compound & space group & system & functional & work function [eV] \\
\hline
Ta2Co2Al & P4/mbm & (100) surface, 13.6 Å film & OFR2 & 4.2 \\